Calculated properties

- CH2 adsorbed on the Ru(0001) surface precovered with 2.0 × 10^14 CH2CHCHCH2/cm², periodic surface cell of 1.02 square nanometres: rev-vdW-DF2 nearest surface Ru distance from adsorbate C 2.07 Å, nearest surface Ru distance from adsorbate H 1.83 Å, d_max(C-H) within the adsorbate 1.21 Å
- CHCHC(CC)CC on the mixed aluminum/ruthenium-terminated RuAl (110) surface: rev-vdW-DF2 nearest surface Ru distance from adsorbate C 2.01 Å, nearest surface Al distance from adsorbate C 2.06 Å, longest C-C bond length in the adsorbate 1.49 Å, d_max(C-H) within the adsorbate 1.11 Å